Task: estimate the GFN1-xTB (tight binding) result for a neutral W_Nb center in NbWS₄ in P-6m2 (24-atom cell).
Answer: density of states within about 0.4 eV of the Fermi energy 0.382 states/eV per atom

Q: What does DFT-r2SCAN give for PtNiZn₂(110) in Pmmm (6.4 Å film)?
A: The density of states within about 0.2 eV of the Fermi energy is 0.487 states/eV per atom.

Task: estimate the DFT-r2SCAN result for CdO in Fm-3m.
Answer: bulk elastic modulus 148 GPa
In experiments on it, the bulk modulus is 148 GPa (monteponite, isothermal).

Q: What does DFT-PBEsol give for AgCuAl₂(110) in Pmmm (10.2 Å film)?
A: The electron work function is 4.48 eV.

Q: What does DFT-r2SCAN give for an isolated sheet of GeAsSe in Pnna (1 layer)?
A: The calculated minimum direct band gap is 2.286 eV.

Q: What does DFT-PBE give for ordered Sn₀.₂₅Si₀.₂₅Ge₀.₅(100) in Pmn2₁ (10.3 Å film, hydrogen-capped) (remark: doubtful: it includes the strain energy of another functional's geometry)?
A: The surface formation energy with respect to the bulk and H₂ molecules is 0.276 J/m2.

Q: What does DFT-PBE give for a neutral v_N center in ZrN in I4/mmm (under +3% of biaxial strain in the (001) plane, 32-atom cell, Zr-rich)?
A: The formation energy is -0.40 eV.

Q: What does vdW-DF-cx give for Ni₄InSb(11-20) in P-6m2 (4.2 Å film)?
A: The density of states within about 0.2 eV of the Fermi energy is 1.073 states/eV per atom.

Q: What does DFT-PBEsol give for CsAlS₂ in C2/c?
A: The electron effective mass m* is 0.32 m_0.

Q: What does rigid-ion Morse (force field) give for ordered Mg₀.₆Zn₀.₄O in C2/m?
A: The arithmetic mean of the Voigt and Reuss shear moduli is 105.3 GPa and the VRH Young's modulus is 263.5 GPa.

Task: estimate the DFT-PBE result for a slab cut parallel to the (001) plane of TiSi₂ (about 7 Å thick).
Answer: a 3.547 angstrom, unit cell dimension b 13.56 angstrom, average nearest-neighbor distance 2.466 angstrom and vertical distance between the top and bottom atoms 5.576 angstrom

Q: What does DFT-PBEsol give for body-centered cubic Au?
A: The a is 3.239 angstrom, the volumetric mass density is 19.25 g cm⁻³, the average nearest-neighbor distance is 2.805 angstrom and the shortest interatomic distance is 2.805 angstrom.
In experiments on Au (native gold, Fm-3m), the density is 19.3 g/cm³.